Simulation summary

formula & symmetry & case & theory & remark & result \\
\hline
α-cristobalite SiO2(101) with 4.9 single silanols per nm² & - & Cl atom (in Cl3HTa; bonded to Ta; Cl-Ta 2.35 Å; one of 2 alike) of the adsorbed product of the step O-TaCl4* + SiH4 → O-TaHCl3* + SiH3Cl (earlier: TaCl5 binds at O-H and loses Cl as HCl), coverage 0.61 per nm² & r2SCAN on r2SCAN+rVV10 geometries & the product may have lower forms & Q$_{Bader}$ of Cl (ground state) -0.57 e; final-state Bader charge of Cl, including the core-hole charge 0.09 e; number of electrons gained by the adsorbate on core-hole formation from Bader analysis, which overestimates the charge transfer 0.19; spread of initial-state Cl 2p3/2 binding-energy shifts over like sites (maximum minus minimum) 0.28 eV \\
a regular Si-O bond near the interface of amorphous SiO2 on amorphous InGaZnO4 & - & 0.4 Å into the amorphous InGaZnO4 from interface 1, total charge 0, reaction: among the atoms of Si-O + a free H atom, a step that breaks In-O, In-O and Zn-O and forms In-O, Zn-O, Zn-O and O-H & LC-ωPBE + transition-state theory with a kT/h prefactor & one path at one site in one model; a more direct path may be much lower; not checked against measurements & log10(k$_{f}$/s⁻¹) with zero-point energy correction at 125 °C 9.2; log10(k$_{f}$/s⁻¹) with zero-point energy correction at 400 °C 10.9 \\
In3AlAs4 & P-43m & interstitial B, an ordered alloy & DD-RSH-CAM & a charge may not be stable; a lower state may be missing; spin-orbit coupling matters here, and is left out; this method missed its lab check & trap level E$_{t}$ − E$_{v}$ (3+/+) 0.13 eV; trap depth E$_{c}$ − E$_{t}$ (3+/+) 1.02 eV \\
amorphous 2:2:1 indium-gallium-zinc oxide & - & O atom (bonded to 3 In and 1 Zn at 2.02 to 2.35 Å), quenched, defect-free, sample ID 2 & r2SCAN & such values missed their lab check; a learned potential made the glass & C_Q(¹⁷O) -2.36 MHz; EFG tensor asymmetry 0.85 \\
second transition state in the aqueous oxidation of the Si-Si bond of SiF3-SiH3 (a cluster model of silicon) by peracetic acid & - & 3 further explicit waters, etchant at 1 mol/L, multistep oxidation; at this point: Si-O forms, Si-Si breaks, O-O breaks and H transfer & ωB97M-V/SMD//B3LYP-D4 & - & Wiberg bond order (WBO) of the silicon–silicon bond to the leaving group 0.68; intrinsic atomic orbital (IAO) charge on the Si center 1.73 e; partial charge on the leaving silicon from intrinsic atomic orbital analysis 0.35 e \\
Pd$_{2}$Si & P$\bar{6}$2m & randomly distributed Si vacancies, mean over directions with stationary atoms, defect-to-lattice-site ratio 5.8:100, or 17% of the silicon positions & PBEsol + Kubo-Greenwood & not checked against measurements; part may come from the host's own distortion; many defects may have changed form on relaxing; a cell changed shape, which a film might not allow & residual electrical resistivity 72.2 micro-ohm cm; residual resistivity per unit defect concentration 12 μΩ cm per % of sites \\
free-standing (201) slab of antipolar orthorhombic (Pbca) HfO$_{2}$ with 7 cation layers & - & indices in the a, b, c = 10.0, 5.2, 5.0 Å setting, adsorbate-free & r2SCAN+rVV10 & this method missed its lab check & cation interlayer relaxation Δd_1,2 vs. bulk (counted from the surface inward, top and bottom averaged) -4.8 %; cation interlayer relaxation Δd_2,3 vs. bulk (counted from the surface inward, top and bottom averaged) -1.0 %; cation interlayer relaxation Δd_3,4 vs. bulk (counted from the surface inward, top and bottom averaged) -0.2 % \\
Co(C$_{2}$H$_{4}$)Cl(ads) → CoCl(ads) + C$_{2}$H$_{4}$(ads) on mixed-terminated (Al/Co) CoAl(110) & - & - & RPBE//rev-vdW-DF2 & the top lies below the separated reactants or products & activation energy from the adsorbed reactant -0.11 eV \\
gaseous IrCp(C4H6) & - & name: (butadiene)(cyclopentadienyl)iridium & PBE0-D3(BJ)//ωB97X-D3(BJ) & not checked against measurements & vertical ionization energy 7.22 eV; adiabatic ionization energy 6.78 eV \\
substitutional P at the Ni site of the Σ5 (210)[001] symmetric tilt grain boundary in CsCl-type NiAl & - & substitutional at the most compressed Ni site, one solute per 0.73 nm² & r2SCAN & not checked against measurements & impurity segregation energy with respect to a substitutional lattice site in bulk NiAl (negative if bound) -1.31 eV \\
wurtzite AlN & - & V$_\text{Al}$, spin-polarized, total moment 3 μB at charge state 0 and 2 μB at charge state -1 & r2SCAN & from an extrapolated curve; such barriers missed their lab check, and real ones can be far lower & E$_{b}$,p (classical, CC diagram, q = -1 before capture) 0.53 eV \\
wurtzite AlN with Sc on 8.33% of the cation sites & - & (0001) film at +3% biaxial strain, one quasi-random Al44Sc4N48 cell, uniform polarization reversal through the layered hexagonal structure & r2SCAN & not checked against measurements & ferroelectric switching energy barrier 177.8 meV per formula unit; ΔE(reversed − initial), same dopant site occupancy 0.0 meV per formula unit \\
amorphous InGaZnO4 (cooled at 3 K/ps) & - & metal with a share of the trapped electrons at interstitial H (charge -1; with two electrons trapped on metals) & LAK on r2SCAN geometries & such values missed their lab check; a learned potential made the glass; some sites may ionize in a larger cell; most sites include a lasting rearrangement of the glass; most sites are probably less stable than at charge +1 & ⁶⁷Zn nuclear quadrupole coupling constant C_Q (mean absolute value, 5 sites with Zn in that position) 25.0 MHz; 5-site minimum of the magnitude of C_Q = eQV_zz/h for Zn-67 where the atom in question is Zn 8.5 MHz; largest absolute ⁶⁷Zn NQCC (C_Q) of 5 sites with Zn in that position 48.2 MHz; standard deviation (1σ) of the magnitude of the ⁶⁷Zn quadrupolar coupling constant C_Q over 5 Zn sites 14.5 MHz; gallium-71 quadrupolar coupling magnitude C_Q averaged across 10 sites where the atom is gallium 21.1 MHz; lowest gallium-71 quadrupolar coupling magnitude C_Q across 10 sites where the atom is gallium 8.0 MHz \\
ring-opening step cyclo[C(C)CCC(C)CHCH]* -> CCCHCHC(C)CC* on the Ru(10$\bar{1}$5) surface & - & - & rev-vdW-DF2 & - & d$_{TS}$(C–C) of the breaking bond 1.91 Å; imaginary frequency of the transition state (magnitude, rigid slab) 340 cm⁻¹; transition-state net Bader charge of the adsorbate -1.76 e; change in forward activation energy on including zero-point energy -0.04 eV \\
SiF$_{2}$ adsorbed on H-terminated Si(111), with one H on each top Si atom & - & molecular adsorption, coverage 0.87 nm⁻² & ωB97M-V//r2SCAN+rVV10 & not checked against measurements & adsorption energy (negative if bound) -0.15 eV \\
β-brass (CuZn) & Pm-3m & - & r2SCAN + SOC & not checked against measurements & areal ballistic conductance for transport normal to the (001) plane 1.05 ×10¹⁵ S/m²; areal ballistic conductance for transport normal to the (110) plane 1.03 ×10¹⁵ S/m²; areal ballistic conductance for transport normal to the (111) plane 1.09 ×10¹⁵ S/m²; mean ballistic G/A, averaged over all planes 1.05 ×10¹⁵ S/m² \\
conversion of adsorbed CH$_{3}$CH and adsorbed oxygen into adsorbed CH$_{2}$CH and adsorbed OH on Rh(111) & - & - & harmonic transition-state theory on r2SCAN+rVV10//rev-vdW-DF2 & the same calculation in rev-vdW-DF2 missed its lab check on barriers; the slab's lower magnetic state isn't used & log10 of the site-normalized forward rate constant in s⁻¹ at unit coverages, 200 °C -1.7; log10 of the site-normalized forward rate constant in s⁻¹ at unit coverages, 300 °C 0.8; log10 of the site-normalized forward rate constant in s⁻¹ at unit coverages, 400 °C 2.6; log10 of the backward rate constant in site⁻¹ s⁻¹ at 300 °C and unit coverages 1.8 \\
a 5-layer stack of BN in Ab Bc Ca Bc Ca stacking & - & sites lettered from the bottom, anions in capitals & optB86b-vdW & not checked against measurements & VBM relative to the vacuum level above -5.723 eV; E$_{CBM}$ w.r.t. the vacuum above the top surface -1.580 eV \\
NH$_{2}$/OH/NH-terminated amorphous Si$_{2}$N$_{2}$O (1.7, 3.4 and 3.4 groups/nm², respectively) & - & tetrakis(ethylmethylamido)hafnium adsorbed, lateral cell area: 1.18 nm² & r2SCAN+rVV10 & crowded by its periodic images; one patch of a glass that a learned potential made; the slab has a lower form & adsorption-induced change in cell dipole moment, positive with the positive end outward 0.25 e Å; ΔE$_{ZPE}$ of adsorption 0.11 eV; adsorption entropy from harmonic vibrational frequencies at 250 °C and 1 bar -279 J/(mol K) \\
Al3Zr & I4/mmm & randomly placed Al atoms on Zr sites, D023 structure, 12.0 per 100 lattice sites, or 48% of the Zr sites & r2SCAN on PBEsol geometries & - & estimated relative weight of Zr states in the Fermi-level PDOS 50 %; estimated relative weight of Al states in the Fermi-level PDOS 50 % \\
one Mn atom on free-standing pristine graphene, at 6% biaxial tension & - & - & rev-vdW-DF2 on r2SCAN+rVV10 geometries & the same calculation in r2SCAN+rVV10 missed its lab check & adsorption energy at the most stable site, relative to the isolated atom (positive = bound) 0.59 eV; transition-state energy relative to the isolated atom, for passage through the sheet 1.90 eV \\
the aqueous conversion of [WO2(C3H2O4)(OH)(H2O)]⁻ (distorted octahedral, singlet, ligand bound by 2 carboxyl O) to [WO2(C3H2O4)(OH)]⁻ (trigonal bipyramidal, singlet, ligand bound by 2 carboxyl O) & - & balanced by liquid water; ligand, in any protonation state: malonate & PBE0-D3(BJ)/SMD//B3LYP-D4 with no outer waters & not checked against measurements & Gibbs energy change under standard-state conditions at 25 °C 2.0 kJ/mol \\
wurtzite-structure AlN containing 12.5 at.% boron and 12.5 at.% lanthanum relative to total cations & - & fully relaxed, single Al$_{36}$B$_{6}$La$_{6}$N$_{48}$ SQS, single domain & LDA & not checked against measurements & piezoelectric coefficient e$_{33}$ 1.80 C/m²; piezoelectric coefficient e$_{31}$ 0.01 C/m²; piezoelectric coefficient e$_{15}$ -0.78 C/m²; e$_{31}$,f -0.70 C/m² \\
LaF$_{3}$ (bulk) & P-3c1 & etch reaction LaF3(s) + 2 H(Me2amd)(g) → LaF(Me2amd)2(g) + 2 HF(g) (Me2amd = N,N'-dimethylacetamidinate) & HSE06-D3(BJ)//r2SCAN+rVV10 & only r2SCAN+rVV10 has a lab check's verdict & energy change of the overall reaction per etched atom 5.23 eV \\
amorphous 4:1:1 indium-gallium-zinc oxide & - & Zn atom (bonded to 4 O; 2.60 Å from the defect) at interstitial H (charge +1; as a hydroxyl; nearest metals In at 2.6 Å, Zn at 2.6 Å, In at 2.7 Å, In at 2.8 Å and Ga at 3.2 Å) & LAK on r2SCAN geometries & such values missed their lab check; a learned potential made the glass & ⁶⁷Zn quadrupole coupling C_Q (eQV_zz/h) 25.8 MHz \\
bare (100) face of TiN & - & reaction [CH3O]* + Ru(EtCp)2 → EtCp* + [CH3O]Ru(EtCp)* (Ru(EtCp)2 = bis(ethylcyclopentadienyl)ruthenium) at a full inhibitor layer of trimethoxy(phenyl)silane (bound by SiPh(OMe)3 → SiC8H11O2* + CH3O*; 1.1 per nm²), less one molecule per cell,, supercell area 1.78 nm², p$_{gas}$ = 10 Pa & transition-state theory on optB88-vdW//r2SCAN+rVV10 & not checked against measurements; an unconfirmed saddle; its electronic state is in doubt; with estimated vibrations & log k (base 10, k in s⁻¹) for the surface reaction from the adsorbed state at 250 °C -11.7 \\
thermal (plasma-free) ALD of Mo on Mo(321), MoCl$_{5}$ + NH$_{3}$ chemistry & - & doses: 10 Pa for 2 s then 100 Pa for 10 s, with 5 s purges & a mean-field microkinetic model on rev-vdW-DF2 (worse than guessing on published processes) & this model missed its lab check; every site acts as a step edge in the model; saturation is unsure, as dense layers rebuild the surface; no growth of Mo, with solid MoCl2 favoured; that may be false, as this functional puts deposition too far uphill & net number of Mo atoms deposited per unit area per cycle at 100 °C 0.00 atoms/nm²; net number of Mo atoms deposited per unit area per cycle at 200 °C 0.00 atoms/nm²; net number of Mo atoms deposited per unit area per cycle at 300 °C 0.00 atoms/nm² \\
Cu$_{2}$O(100) with a bridging OH density of 5.6 nm⁻², as a model of the native oxide on Cu & - & reaction [C2H5O]* + Ru(tmm)(CO)3 → [C2H5O]Ru(tmm)(CO)2* + CO (Ru(tmm)(CO)3 = tricarbonyl(trimethylenemethane)ruthenium) at a full inhibitor layer of ethanol (bound by EtOH + OH* → C2H5O* + H2O; 5.6 per nm²), supercell area 1.43 nm², p$_{gas}$ = 10 Pa & transition-state theory on r2SCAN+rVV10 & not checked against measurements; from a constrained structure, not a true saddle; the final products' energy is unknown; with estimated vibrations & log10 of the net turnover frequency in s⁻¹ at 150 °C, neglecting competing reactions -42.2; log10 of the net turnover frequency in s⁻¹ at 250 °C, neglecting competing reactions -34.3; log10 of the net turnover frequency in s⁻¹ at 350 °C, neglecting competing reactions -28.9 \\
SiO$_{2}$/Si$_{0.5}$Ge$_{0.5}$(001) interface with the Si$_{0.5}$Ge$_{0.5}$ strained to Si & - & Si dangling bond (backed by two Si and one Ge, a centre of the Pb family) near the interface, 0.9 Å into the Si0.5Ge0.5 from interface 1, total charge 0, reaction: Si• + H2 → Si-H + H & r2SCAN+rVV10 + transition-state theory with a kT/h prefactor & one path at one site in one model; the released atom ends up bonded, not free; the reactants have a lower arrangement; the same calculation in HSE06 missed its lab check & log10(k$_{f}$/s⁻¹) with zero-point energy correction at 125 °C 1.1; log10(k$_{f}$/s⁻¹) with zero-point energy correction at 400 °C 6.1 \\
AlMe3 adsorbed on W(110), with half a layer of O in threefold hollows (2×1) & - & molecular adsorption, coverage 0.88 nm⁻² & r2SCAN+rVV10 & at best metastable, as a reacted form is lower in r2SCAN+rVV10 & deformation energy of the surface 0.64 eV; ΔE$_{def}$ of the adsorbate 1.64 eV; E$_{int}$ between the deformed adsorbate and surface -3.62 eV; nonlocal dispersion contribution to the adsorption energy -0.52 eV \\
bare (100)-oriented MgO substrate & - & etch step CH3Cl(g) → CH3 (on 1 O) + Cl (on 1 Mg) (CH3Cl breaking its C-Cl bond), periodic slab with a lateral area of 1.41 nm² & rev-vdW-DF2//r2SCAN+rVV10 & not checked against measurements & activation energy from the adsorbed state 1.70 eV; E(TS) − E(separated reactants) 1.38 eV; reverse barrier height 1.59 eV; overall reaction barrier, taken as the greatest climb from any state to one after it 1.70 eV \\
polar orthorhombic (Pca21) ZrO2 with Sc on 6.25% of the cation sites and compensating vacancies on 1.56% of the O sites & - & clamped to the polar phase's (001) plane at -2% biaxial strain, in its own lowest orientation, one quasi-random Zr30Sc2O63 cell & HSE06 on r2SCAN+rVV10 geometries & not checked against measurements & energy relative to the polar o-phase (Pca2_1) film -22.3 meV per formula unit \\